Simulation summary

Within DFT-r2SCAN, Ga<sub>3</sub>ZnBa<sub>6</sub> (space group P2<sub>1</sub>/m) is found to have a Ba 5p electron count per atom (filled states) of 6.0, an occupied Ba 5p band center relative to the Fermi level of -14.32 eV, a Zn 3d electron count per atom (filled states) of 10, an occupied Zn 3d band center relative to the Fermi level of -7.24 eV, a Ga 4s electron count per atom (filled states) of 1.6 and an occupied Ga 4s band center relative to the Fermi level of -5.51 eV.
Co<sub>2</sub>CdKBr<sub>8</sub> (space group P1) was studied in r²SCAN+U+rVV10, where its net magnetic moment μ equals 0.5 μB per atom.
In the lab, BaI2·2H2O (C2/c) shows a density of 4.205 g/cm³. BaI<sub>2</sub>·2H<sub>2</sub>O (space group C2/c) was studied in DFT-r2SCAN, where its shear modulus equals 10.9 GPa, its tensile modulus equals 28.5 GPa, its Poisson ratio equals 0.30, its crystallographic density D<sub>x</sub> equals 4.18 g/cm^3, its bulk modulus (K) equals 23.7 GPa and its universal elastic anisotropy index equals 0.88.
Within DFT-r2SCAN, Re<sub>2</sub>Zr (space group P6<sub>3</sub>/mmc) is found to have an imaginary part of the dielectric constant due to interband transitions at 0.5 eV of 72, an imaginary part of the dielectric constant due to interband transitions at 0.75 eV of 50, an imaginary part of the dielectric constant due to interband transitions at 1 eV of 38, an imaginary part of the dielectric constant due to interband transitions at 1.25 eV of 37, an imaginary part of the dielectric constant due to interband transitions at 1.5 eV of 40 and an imaginary part of the dielectric constant due to interband transitions at 2 eV of 35.